Simulation summary

Q: What does GGA-PBEsol give for VKCl6 (F-43m)?
A: The bulk modulus is 10 GPa.

Q: What does r²SCAN give for SnHg2SiP4 (I-4)?
A: The bulk modulus is 74 GPa.

Q: What does PET-OMAD-S+D3(BJ) (machine-learned potential) give for AlPSnS (P3m1)?
A: The bulk modulus is 47 GPa.

Task: estimate the GGA-PBEsol result for Bi2NiRuTi2 (I-42d).
Answer: bulk modulus 132 GPa

Task: estimate the SevenNet-l3i5 (machine-learned potential) result for NaCuSe (P63/mmc).
Answer: bulk modulus 41 GPa

Task: estimate the MACE-MPA-0 (machine-learned potential) result for HgPbBaO2Cl2 (Cm).
Answer: bulk modulus 29 GPa

Task: estimate the GGA-PBEsol result for NaIn4I5 (R-3m).
Answer: bulk modulus 18 GPa

Q: What does HSE give for GaLi2Ca (Fm-3m)?
A: The bulk modulus is 30 GPa.